Calculated properties

At the transition-state theory on rev-vdW-DF2//r²SCAN+rVV10 level, the reaction N-H* + LaCp3 → N-La(C5H5)2* + CpH (LaCp3 = tris(cyclopentadienyl)lanthanum) on amorphous Si3N4 film surface with NH2 and NH site densities of 4.3 and 4.3 nm⁻², respectively (A = 1.16 nm², P = 10 Pa) (remark: not checked against measurements; its edge-sharing tetrahedra may be unusually reactive; one patch of a glass that a learned potential made; the slab has a lower form) shows an E_A (Arrhenius) for volatile product desorption at 250 °C of 0.37 eV and a base-10 logarithm of the product desorption rate constant in s⁻¹ at 250 °C of 12.9.
At the transition-state theory on rev-vdW-DF2//r²SCAN+rVV10 level, the reaction O-H* + Hf(NMe2)4 → O-Hf(NMe2)3* + HNMe2 (Hf(NMe2)4 = tetrakis(dimethylamido)hafnium) at a full inhibitor layer of tris(dimethylamino)(methyl)silane (bound by SiMe(NMe2)3 + H* → SiC5H15N2* + C2H7N; 1.4 per nm²), less one molecule per cell, on OH-terminated amorphous SiO2 (4.1 OH nm⁻²) (A = 1.45 nm², P = 10 Pa) (remark: not checked against measurements; an upper limit; one patch of a glass that a learned potential made; other bonds change too; the slab has a lower form; with estimated vibrations) shows an E_A (Arrhenius) for volatile product desorption at 250 °C of 0.49 eV and a base-10 logarithm of the product desorption rate constant in s⁻¹ at 250 °C of 12.1.
According to transition-state theory on r²SCAN+rVV10, the reaction OH* + BuNH2 → C4H10N* + H2O (BuNH2 = butylamine) on OH-terminated amorphous HfO2 (6.7 OH nm⁻²) (A = 1.19 nm², P = 10 Pa) (remark: not checked against measurements; one patch of a glass that a learned potential made) has an E_A (Arrhenius) for volatile product desorption at 250 °C of 0.85 eV, a log10 of the attempt frequency for desorption of the volatile product in s⁻¹ at 250 °C of 16.8 and a base-10 logarithm of the product desorption rate constant in s⁻¹ at 250 °C of 8.6.
According to transition-state theory on r²SCAN+rVV10, the reaction O-H* + Hf(OtBu)4 → O-Hf(OtBu)3* + tBuOH (Hf(OtBu)4 = tetrakis(tert-butoxo)hafnium) on OH-terminated amorphous Al2O3 (7.2 OH nm⁻²) (A = 2.22 nm², P = 10 Pa) (remark: not checked against measurements; one patch of a glass that a learned potential made; other bonds change too; the slab has a lower form) has an E_A (Arrhenius) for volatile product desorption at 250 °C of 0.64 eV, a log10 of the attempt frequency for desorption of the volatile product in s⁻¹ at 250 °C of 19.1 and a base-10 logarithm of the product desorption rate constant in s⁻¹ at 250 °C of 12.9.